Pt on Si's site in beta-Si3N4 [P63/m] (net spin 1 μB at charge -3 and 0 μB at charge -4) was studied in HSE06 (remark: an unsure charge correction; such values missed their lab check), where its relaxation energy (charge -3, from the geometry of charge -4) equals 1.15 eV, its Huang Rhys factor (charge -3, from the geometry of charge -4) equals 43, its effective phonon energy (charge -3, along the -3/-4 configuration coordinate) equals 23 meV, its relaxation energy (charge -4, from the geometry of charge -3) equals 1.11 eV, its Huang Rhys factor (charge -4, from the geometry of charge -3) equals 41 and its effective phonon energy (charge -4, along the -3/-4 configuration coordinate) equals 23 meV.

The reaction Ru(tmm)(CO)3 → Ru(tmm)(CO)2* + CO (Ru(tmm)(CO)3 = tricarbonyl(trimethylenemethane)ruthenium) at a full inhibitor layer of bis(dimethylamino)dimethylsilane (bound by SiMe2(NMe2)2 + H* → SiC4H12N* + C2H7N; 2.3 per nm²) on hydroxylated monoclinic ZrO2(-111), with 4.5 bridging OH per nm² (1.33 nm² cell, gas at 10 Pa) was studied in transition-state theory on ωB97M-V//r²SCAN+rVV10 (remark: not checked against measurements; from a constrained structure, not a true saddle; the final products' energy is unknown; the reference layer relaxed to a lower form; with estimated vibrations), where its log10 of the net rate per site in s⁻¹, ignoring competing reactions (150 °C) equals -67.9, its log10 of the net rate per site in s⁻¹, ignoring competing reactions (250 °C) equals -55.1 and its log10 of the net rate per site in s⁻¹, ignoring competing reactions (350 °C) equals -46.3.

Within r²SCAN+rVV10, the band of the Si-H stretch of SiH2 bonded to two Ge (the lower in wavenumber of 2 such; one mode per cell) at the reacting site before the step Cl* + H* → HCl(g) (with both atoms from the first of two neighbouring top atoms that aren't dimerised (SiH-Cl and SiH-H); each site atom also has an outer H) on otherwise H-covered Ge(001)-2×1, with its top layer of Si (A_cell = 2.6 nm²) is found to have a harmonic wavenumber of 2156 cm-1, an anharmonic wavenumber (Morse estimate) of 2076 cm-1 and a harmonic wavenumber with D in place of H of 1547 cm-1.

Within r2SCAN, an O atom (bonded to 3 In; 3.07 Å from the defect) at an O vacancy (charge 0; the missing O was bonded to 3 In and 1 Ga; nearest metals In at 1.8 Å, Ga at 1.9 Å, In at 2.6 Å, In at 3.4 Å and In at 3.6 Å) in amorphous oxide with a metal composition of In:Ga:Zn = 2:1:1 (remark: such values missed their lab check; a learned potential made the glass) is found to have a quadrupole coupling C_Q of ¹⁷O of 4.99 MHz and a field-gradient asymmetry η of 0.71.

Within ωB97X-D3(BJ), gaseous CFBr2⁺ (singlet, cation of: dibromofluoromethyl radical) is found to have a C-F distance of 1.269 Å, a C-Br distance (center to ligand) of 1.789 Å, a Br-C-Br angle of 124 degrees and a Br-C-F angle of 118 degrees.

Within optB88-vdW//rev-vdW-DF2, cleavage of iodine from surface-bound CH3I, with CH3 and I both staying adsorbed, on Mo3Si(110) terminated by silicon (remark: not checked against measurements) is found to have a reaction energy (each species adsorbed separately) of -1.17 eV.

Within harmonic transition-state theory on r²SCAN+rVV10//rev-vdW-DF2, the Ti(CH3)2* + H* reaction yielding Ti(CH3)* + CH4* on the Si-terminated (021) face of TiSi2 in the C49 structure (axis convention a < c < b) (remark: the same calculation in rev-vdW-DF2 missed its lab check on barriers; a bond is so stretched that an adsorbate may be little more than its pieces; the barrier may be far too high, as the path may not begin at the reactant's lowest pose; the path may not begin at the reactant's pose) is found to have a log10 of the forward rate constant in s⁻¹ (200 °C, per site at unit coverages) of 0.8, a log10 of the forward rate constant in s⁻¹ (300 °C, per site at unit coverages) of 3.1 and a log10 of the forward rate constant in s⁻¹ (400 °C, per site at unit coverages) of 4.7.

Ni on Ga's site in β-Ga2O3 [C2/m] (on the Ga site with 6 O neighbours at a mean 2.00 Å, net spin 1 μB at charge 0 and 2 μB at charge -1) was studied in DD-r²SCAN (remark: the host also self-traps holes; such values missed their lab check), where its emission width at 0 K (hole capture at charge -1) equals 0.51 eV.

Within rev-vdW-DF2, the reaction H2O* + O* → 2 OH* on Al/Co-terminated CoAl(110) is found to have a O-H distance in the transition state (breaking bond) of 1.29 Å, a H-O distance in the transition state (forming bond) of 1.16 Å, a magnitude of the transition state's imaginary frequency (rigid slab) of 596 cm-1, a net Bader charge on the adsorbate in the transition state of -1.48 e and a zero-point correction to the forward barrier of -0.10 eV.

Within r²SCAN ΔSCF on r²SCAN+rVV10 geometries, a Cl atom (bonded to Al and 2 Ni of the surface) of reacted SiHCl3 (split into Cl2HSi (on Ni) and Cl (on Al and Ni)) on bare NiAl(110) (coverage 1.08 per nm²) (remark: not checked against measurements; other products may be lower) is found to have a core-level Cl 2p3/2 binding-energy shift (relative to Cl bonded to Si in gaseous SiHCl3, after adding the adsorbate-free surface's work function) of -2.89 eV, an initial-state part of the Cl 2p3/2 shift (relative to Cl bonded to Si in gaseous SiHCl3, after adding the adsorbate-free surface's work function) of 0.47 eV and a final-state (screening) part of the Cl 2p3/2 shift (relative to Cl bonded to Si in gaseous SiHCl3, after adding the adsorbate-free surface's work function) of -3.36 eV.

An O atom (bonded to 2 In and 1 Ga; 3.13 Å from the defect) at an O vacancy holding one H (charge +1; as H on metal; the missing O was bonded to 3 In and 1 Ga; nearest metals Ga at 1.8 Å, In at 2.3 Å, In at 2.4 Å, Ga at 3.2 Å and In at 3.3 Å) in In-Ga-O in the amorphous phase (In:Ga at. ratio 1:1) was studied in r2SCAN (remark: such values missed their lab check; a learned potential made the glass), where its quadrupole coupling C_Q of ¹⁷O equals 5.65 MHz and its field-gradient asymmetry η equals 0.50.

Within r2SCAN, cubic PdGa [P213] (after r2SCAN structural relaxation) is found to have a mean Fermi velocity of 7.23 ×10⁵ m/s.

Within r²SCAN+rVV10 on rescaled r²SCAN geometries, a Cl interstitial defect in cubic Al3Sc [Pm-3m] (preferred site, Cl chemical potential from Cl2(g)) (remark: not checked against measurements) is found to have a solution energy (without zero-point energy) of 3.21 eV and a solution energy (with zero-point energy from r2SCAN) of 3.23 eV.

Within HSE06-D3(BJ)//r²SCAN+rVV10, the etch step *Al + *OH + HF(g) + NH3(g) → *Al-F + H2O(g) + NH3(g) (HF turning OH into H2O, with NH3 as the proton's relay) on hydroxyl-covered alpha-Al2O3(0001) with 15.3 OH groups per square nanometer in bridging positions (A = 1.37 nm² per surface cell) (remark: not checked against measurements; a better way to the gas may need less; a lower path may exist; a surface atom is also pulled from its site) is found to have an overall barrier (largest rise from any state to a later one, desorption included) of 2.98 eV.

orthorhombic Al2NiSc [Cmcm] (at the r2SCAN equilibrium geometry, lattice constants ordered a < c < b) was studied in HSE06, where its ballistic conductance per area (across the (001) plane) equals 0.356 ×10¹⁵ S/m², its ballistic conductance per area (across the (100) plane) equals 0.550 ×10¹⁵ S/m², its ballistic conductance per area (across the (010) plane) equals 0.415 ×10¹⁵ S/m², its ballistic conductance per area (across the (110) plane) equals 0.558 ×10¹⁵ S/m², its ballistic conductance per area (across the (101) plane) equals 0.504 ×10¹⁵ S/m² and its ballistic conductance per area (across the (011) plane) equals 0.411 ×10¹⁵ S/m².

Within LC-ωPBE-D3(BJ)/SMD//B3LYP-D4, the aqueous cleavage of the Ga-N bond of [Ga(OH)3-NH2]⁻ (a cluster model of GaN in an alkali) by water (3 further explicit waters, in pure water, hydrolysis) (remark: this method missed its lab check; the change with temperature is unreliable; the metal has fewer neighbors than in many solids, so may react far more easily than its film; the metal may hold too few waters; ωB97M-V's barriers on metals are below measured ones) is found to have a log10 of the Eyring rate per bond in s⁻¹ (80 °C, in pure water) of 12.3 and a log10 of the Eyring rate per bond in s⁻¹ (160 °C, in pure water) of 12.7.

Within HSE06+rVV10 on r²SCAN+rVV10 geometries, one Pt atom on free-standing monolayer h-BN with a four-atom hole (one N and its three neighbours) (remark: the same calculation in r2SCAN+rVV10 missed its lab check) is found to have a binding energy (at its deepest site, against the free atom, positive if bound) of 7.23 eV and an energy relative to an adatom on the pristine sheet (at its deepest site) of -5.68 eV.

Within ωB97M-V/SMD//B3LYP-D4, the TS2 structure for aqueous-phase Hf–O scission of Hf(OH)3-OHf(OH)3 (a molecular model of HfO2) by the HF2⁻ anion (no further explicit waters, etchant at 1 mol/L, a path on which the metal first binds the new group; at this point: Hf-F forms) is found to have a Hf-O Wiberg bond order (bond to the leaving group) of 0.87, an intrinsic atomic orbital charge on the central Hf of 1.78 e, an intrinsic atomic orbital charge on the leaving O of -0.86 e and a Hf-F Wiberg bond order (forming bond) of 0.09.

Within PBEsol, tetragonal LuNi4P2 [P42/mnm] (after r2SCAN structural relaxation) is found to have a product ρλ of resistivity and mean free path (constant mean free path, along a) of 20.1 ×10⁻¹⁶ Ω m², a product ρλ of resistivity and mean free path (constant mean free path, along c) of 12.4 ×10⁻¹⁶ Ω m² and a product ρλ of resistivity and mean free path (constant mean free path, from the conductivity's mean over directions) of 16.7 ×10⁻¹⁶ Ω m².

orthorhombic HfSi2 [Cmcm] (exactly stoichiometric) was studied in r²SCAN + transition-state theory with r²SCAN vibrations (remark: this method missed its lab check on diffusion in compounds; a lower path may exist), where its Arrhenius activation energy at 300 °C of the net-transport (not tracer) diffusivity of Hf (along b) equals 6.27 eV, its log10 of the net-transport (not tracer) diffusivity of Hf in cm²/s at 100 °C (along b) equals -84.0, its log10 of the net-transport (not tracer) diffusivity of Hf in cm²/s at 300 °C (along b) equals -54.5, its log10 of the net-transport (not tracer) diffusivity of Hf in cm²/s at 400 °C (along b) equals -46.3, its prefactor of the net-transport (not tracer) diffusivity of Hf (along b) equals 4 cm²/s and its activation volume of the net-transport (not tracer) diffusivity of Hf (along b) equals 1.10 atomic volumes.

an isolated pair of neutral K and I atoms (lowest electronic state found, the interaction energy over the bare nuclei's repulsion) was studied in scalar-relativistic r²SCAN (remark: not checked against measurements), where its screening function (1.2 Å apart) equals 0.00742, its screening function (1.3 Å apart) equals 0.00560, its screening function (1.4 Å apart) equals 0.00423, its screening function (1.5 Å apart) equals 0.00322, its screening function (1.6 Å apart) equals 0.00246 and its screening function (1.8 Å apart) equals 0.00133.

Within r2SCAN, an In substitutional on Be in wurtzite BeO [P63mc] (q = -1) is found to have an on-site force constant of In (softest direction) of 17.2 eV/Å², an on-site force constant of In (intermediate direction) of 17.8 eV/Å² and an on-site force constant of In (stiffest direction) of 17.8 eV/Å².

Within r²SCAN-D4//ωB97X-D3(BJ), the gas-phase dissociative electron attachment e⁻ + Nb(NtBu)Br3 → NbBr3⁻ + NtBu (remark: not checked against measurements; the double hybrid and the other functionals disagree) is found to have a thermochemical threshold energy at 0 K of 3.39 eV.

Within PBEsol on HSE06 geometries, Ga on Hf's site in HfZrO4 [Pc] (polar orthorhombic phase, Hf and Zr in alternate (001) planes, charge 0, spin 1/2, about C1 symmetry, nucleus: Hf with 7 O at 2.03 to 2.28 Å, 4.7 Å from the atom with the most spin) (remark: a lower, rearranged state exists; the isotropic part lacks core polarization) is found to have an isotropic ¹⁷⁷Hf hyperfine coupling a of 1.61 MHz and an axial ¹⁷⁷Hf hyperfine coupling b (A∥ = a + 2b) of 1.17 MHz.

Within HSE06, a vacancy of O in HfSiO4 [I41/amd] (in its lowest form at each charge) (remark: not checked against measurements) is found to have a lowest principal value of the elastic dipole (positive if it expands the crystal) (charge +2, Fermi level at the valence band top) of -5.1 eV, a middle principal value of the elastic dipole (positive if it expands the crystal) (charge +2, Fermi level at the valence band top) of 2.4 eV and a highest principal value of the elastic dipole (positive if it expands the crystal) (charge +2, Fermi level at the valence band top) of 12.5 eV.

The reaction Si-O + NH3 → Si-NH2 + H-O of one molecule with one Si-O bond in fluorosilicate glass (SiOF) with 7% F (modelled as Si36F8O68) (at one 1.61 Å bond picked for a low transition state, with the attacked Si bonded to 1 F and 3 O, and the leaving O to 2 Si at an angle of 135° to the bond, with the molecule beside it, before it reacts) was studied in r²SCAN+rVV10 (remark: the glass is a bond-switching model; other bonds change too), where its Bader charge of the attacked Si equals 3.26 e, its Bader charge of the leaving O equals -1.64 e, its Bader charge of the molecule's N equals -1.26 e and its Bader charge of the transferred H equals 0.43 e.

The reaction Et2S → C4H9S* + H* (by C-H scission; Et2S = diethyl sulfide) on W(110) (clean surface) (slab cell with a surface area of 1.13 nm²) was studied in RPBE//r²SCAN+rVV10 (remark: not checked against measurements), where its reaction energy (from the separated reactants to the adsorbed products, with the surface annealed) equals -1.32 eV.

O vacancy with added N near the amorphous HfO2/amorphous InGaZn4O7 interface (z = 1.8 Å into amorphous InGaZn4O7, with z = 0 at interface 1) was studied in HISS (remark: one site in one model; a metastable level in HSE06; the glass itself may hold the carrier; includes a wider rearrangement of the stack; the same calculation in HSE06 missed its lab check), where its transition level above valence band of amorphous InGaZn4O7 (+3/+2) equals 2.85 eV.

An In substitutional on Ga in wurtzite GaN [P63mc] (energetically preferred configuration in each charge state) was studied in HSE06 (remark: not checked against measurements), where its change in formation energy at a hydrostatic volume change of -1.5% (charge 0) equals 138 meV, its change in formation energy at a hydrostatic volume change of +1.5% (charge 0) equals -133 meV, its change in formation energy at -2% biaxial strain in the (001) plane (charge 0) equals 287 meV, its change in formation energy at +2% biaxial strain in the (001) plane (charge 0) equals -276 meV, its change in formation energy at -1% strain under uniaxial stress along [100] (charge 0) equals 48 meV and its change in formation energy at +1% strain under uniaxial stress along [100] (charge 0) equals -49 meV.

SiCl2 adsorbed on hydroxylated anatase TiO2(001), with 4.7 terminal OH per nm² (coverage 0.78 per nm², intact) was studied in r²SCAN+rVV10 (remark: the gap nearly closes, so it's sensitive to the cell and method; the real surface's reconstruction is left out; a bond of the surface opens), where its net Bader charge on the adsorbate equals 1.64 e and its vacuum level shift on adsorption equals -0.75 eV.

Within optB86b-vdW on r²SCAN geometries, vacancy-assisted Au migration in tetragonal MoSi2 [I4/mmm] (substituting for Si, as a complex with a vacant Si site) (remark: not checked against measurements; activation energies built on it missed their lab check) is found to have a migration barrier (within the (001) plane) of 0.65 eV, a upper bound on the migration barrier (in all three dimensions) of 1.60 eV and a top of the highest hop in which the guest moves (above the lowest guest-vacancy pair) of 0.17 eV.

Within r2SCAN, a defect pair of a lattice vacancy and N at a substitutional site in diamond cubic Si (M_tot = 0 μ_B at q = +1, M_tot = 1 μ_B at q = 0) is found to have a mass-weighted displacement ΔQ between the charge states (+1/0) of 3.32 amu^½ Å and a largest displacement of an atom between the charge states (+1/0) of 0.32 Å.